With DFT (r2SCAN), we obtain for beta-HNaO4S a me* of 0.55 m0. With DFT (r2SCAN), we obtain for Na2S3 [Cmc2_1] a me* of 0.52 m0. With DFT-PBE, we obtain for HfN8Si5 [Pm] a me* of 0.94 m0. With DFT-PBEsol, we obtain for AlGaPSb [R3m] (remark: doubtful) a me* of 0.28 m0. With DFT-PBE, we obtain for an isolated sheet of GaTe (+2% biaxial strain in its plane) (remark: doubtful) a me* of 0.12 m0. Calculations on AlO3Y [P3m1] with DFT-PBE yield a me* of 0.40 m0. Calculations on AlGaP2 [P3m1] with DFT-PBEsol (remark: doubtful) yield a me* of 0.33 m0. With PBE+D3(BJ), we obtain for InScSe2Te [R3m] (remark: doubtful: the gap is so narrow that the bands may be inverted) a me* of 0.40 m0. With DFT (LDA), we obtain for Br7ClTaY [P1] (+1.2% biaxial strain in the (100) plane) a me* of 1.43 m0. With DFT (LDA), we obtain for BaO6SrZr2 [P4/mmm] (+2.25% shear strain between [100] and [001]) a me* of 0.48 m0. Calculations on Pb2ZrTiO6 [Fm-3m] with DFT-PBE yield a me* of 0.74 m0. With GLLB-SC, we obtain for defect chalcopyrite Ga2S4Zn [I-4] (-1% uniaxial strain along [100]) a me* of 0.25 m0.